Compound & Space group & Theory & Cell volume per atom [Å3/atom] \\
\hline
Ag2HgGeSe4 & I-42m & HSE06 hybrid DFT & 26.8 \\